When MgCuBi (space group P63mc) is calculated with r2SCAN meta-GGA, the states at the Fermi level per eV per atom of its element (Cu 3d) is 0.056, the states at the Fermi level per eV per atom of its element (Bi 6s) is 0.020 and the states at the Fermi level per eV per atom of its element (Bi 6p) is 0.19.

We ran r2SCAN meta-GGA on Pr3Tl5 (space group Cmcm, no. 63) and found that its states at the Fermi level per eV per atom of its element (Pr 5d) is 0.82, its states at the Fermi level per eV per atom of its element (Tl 6s) is 0.028 and its states at the Fermi level per eV per atom of its element (Tl 6p) is 0.31.

When CaRh4Zn8 (space group I4/mmm, no. 139) is calculated with r2SCAN meta-GGA, the states at the Fermi level per eV per atom of its element (Ca 3d) is 0.33, the states at the Fermi level per eV per atom of its element (Rh 4d) is 0.41 and the states at the Fermi level per eV per atom of its element (Zn 3d) is 0.011.

We ran r2SCAN meta-GGA on GeLaPRh2 (space group P4/nmm, no. 129) and found that its states at the Fermi level per eV per atom of its element (La 5d) is 0.58, its states at the Fermi level per eV per atom of its element (La 4f) is 0.075, its states at the Fermi level per eV per atom of its element (Rh 4d) is 0.65, its states at the Fermi level per eV per atom of its element (Ge 4s) is 0.049, its states at the Fermi level per eV per atom of its element (Ge 4p) is 0.28 and its states at the Fermi level per eV per atom of its element (P 3p) is 0.40.

When MnSn2Te6Tl3 (space group C2/m, no. 12) is calculated with r2SCAN+rVV10, the states at the Fermi level per eV per atom of its element (Te 5p) is 0.57.

We ran r2SCAN meta-GGA on Ge4IrPt (space group I4_1/amd, no. 141) and found that its states at the Fermi level per eV per atom of its element (Ir 5d) is 0.18, its states at the Fermi level per eV per atom of its element (Pt 5d) is 0.10, its states at the Fermi level per eV per atom of its element (Ge 4s) is 0.035 and its states at the Fermi level per eV per atom of its element (Ge 4p) is 0.18.

When FeHfNiZr (space group F-43m, no. 216) is calculated with r2SCAN meta-GGA, the states at the Fermi level per eV per atom of its element (Hf 5d) is 0.78, the states at the Fermi level per eV per atom of its element (Zr 4d) is 0.82, the states at the Fermi level per eV per atom of its element (Fe 3d) is 0.59 and the states at the Fermi level per eV per atom of its element (Ni 3d) is 1.09.

We ran r2SCAN meta-GGA on Cu4Sr3 (space group Cmcm, no. 63) and found that its states at the Fermi level per eV per atom of its element (Sr 4d) is 0.64 and its states at the Fermi level per eV per atom of its element (Cu 3d) is 0.079.

When orthorhombic Ge5Y3 is calculated with r2SCAN meta-GGA, the states at the Fermi level per eV per atom of its element (Y 4d) is 0.50, the states at the Fermi level per eV per atom of its element (Ge 4s) is 0.042 and the states at the Fermi level per eV per atom of its element (Ge 4p) is 0.20.

When MgRhSc2 (space group P4/mmm, no. 123) is calculated with r2SCAN meta-GGA, the states at the Fermi level per eV per atom of its element (Sc 3d) is 0.70 and the states at the Fermi level per eV per atom of its element (Rh 4d) is 0.63.

When Ca2Ge3Pt4Sc (space group P-4m2, no. 115) is calculated with r2SCAN meta-GGA, the states at the Fermi level per eV per atom of its element (Ca 3d) is 0.33, the states at the Fermi level per eV per atom of its element (Sc 3d) is 0.64, the states at the Fermi level per eV per atom of its element (Pt 5d) is 0.47, the states at the Fermi level per eV per atom of its element (Ge 4s) is 0.038 and the states at the Fermi level per eV per atom of its element (Ge 4p) is 0.51.

We ran r2SCAN meta-GGA on Ga3Ho5 (space group P4/ncc, no. 130) and found that its states at the Fermi level per eV per atom of its element (Ho 5d) is 0.75, its states at the Fermi level per eV per atom of its element (Ga 4s) is 0.019 and its states at the Fermi level per eV per atom of its element (Ga 4p) is 0.25.

When Al11CaMn (space group C2/m, no. 12) is calculated with r2SCAN meta-GGA, the states at the Fermi level per eV per atom of its element (Ca 3d) is 0.29, the states at the Fermi level per eV per atom of its element (Mn 3d) is 0.91 and the states at the Fermi level per eV per atom of its element (Al 3p) is 0.23.

We ran r2SCAN meta-GGA on DyPt2Si (space group Pnma, no. 62) and found that its states at the Fermi level per eV per atom of its element (Dy 5d) is 0.47, its states at the Fermi level per eV per atom of its element (Pt 5d) is 0.16 and its states at the Fermi level per eV per atom of its element (Si 3p) is 0.27.

When Ag3BaSb2 (space group C2/m, no. 12) is calculated with r2SCAN+rVV10, the states at the Fermi level per eV per atom of its element (Ba 5d) is 0.19, the states at the Fermi level per eV per atom of its element (Ag 4d) is 0.048, the states at the Fermi level per eV per atom of its element (Sb 5s) is 0.025 and the states at the Fermi level per eV per atom of its element (Sb 5p) is 0.37.

When F3HgIn3 (space group P2_1/m, no. 11) is calculated with r2SCAN+rVV10, the states at the Fermi level per eV per atom of its element (Hg 5d) is 0.008, the states at the Fermi level per eV per atom of its element (In 5s) is 0.11, the states at the Fermi level per eV per atom of its element (In 5p) is 0.37 and the states at the Fermi level per eV per atom of its element (F 2p) is 0.048.

We ran r2SCAN meta-GGA on FeIrRu2 (space group Pnma, no. 62) and found that its states at the Fermi level per eV per atom of its element (Fe 3d) is 0.66, its states at the Fermi level per eV per atom of its element (Ru 4d) is 0.91 and its states at the Fermi level per eV per atom of its element (Ir 5d) is 0.76.

We ran r2SCAN+rVV10 on Sb3Sc2Zr (space group I4/mmm, no. 139) and found that its states at the Fermi level per eV per atom of its element (Sc 3d) is 0.39, its states at the Fermi level per eV per atom of its element (Zr 4d) is 0.86, its states at the Fermi level per eV per atom of its element (Sb 5s) is 0.005 and its states at the Fermi level per eV per atom of its element (Sb 5p) is 0.11.

We ran r2SCAN meta-GGA on Dy2Zn17 (space group R-3m, no. 166) and found that its states at the Fermi level per eV per atom of its element (Dy 5d) is 0.64 and its states at the Fermi level per eV per atom of its element (Zn 3d) is 0.005.

When La2Pd3PtIn2 (space group P3m1) is calculated with r2SCAN meta-GGA, the states at the Fermi level per eV per atom of its element (La 5d) is 0.55, the states at the Fermi level per eV per atom of its element (La 4f) is 0.070, the states at the Fermi level per eV per atom of its element (Pd 4d) is 0.15, the states at the Fermi level per eV per atom of its element (Pt 5d) is 0.17, the states at the Fermi level per eV per atom of its element (In 5s) is 0.044 and the states at the Fermi level per eV per atom of its element (In 5p) is 0.61.

When AgGa (space group P-6m2, no. 187) is calculated with r2SCAN meta-GGA, the states at the Fermi level per eV per atom of its element (Ag 4d) is 0.055, the states at the Fermi level per eV per atom of its element (Ga 4s) is 0.10 and the states at the Fermi level per eV per atom of its element (Ga 4p) is 0.28.

When N2SSc4Zn (space group P-6m2, no. 187) is calculated with r2SCAN meta-GGA, the states at the Fermi level per eV per atom of its element (Zn 3d) is 0.014, the states at the Fermi level per eV per atom of its element (Sc 3d) is 0.78, the states at the Fermi level per eV per atom of its element (N 2p) is 0.057 and the states at the Fermi level per eV per atom of its element (S 3p) is 0.038.

We ran r2SCAN meta-GGA on CuNb2 (space group P4/nmm, no. 129) and found that its states at the Fermi level per eV per atom of its element (Nb 4d) is 0.82 and its states at the Fermi level per eV per atom of its element (Cu 3d) is 0.089.

We ran r2SCAN meta-GGA on AgPd2Y3 (space group Cmmm, no. 65) and found that its states at the Fermi level per eV per atom of its element (Y 4d) is 0.81, its states at the Fermi level per eV per atom of its element (Pd 4d) is 0.19 and its states at the Fermi level per eV per atom of its element (Ag 4d) is 0.077.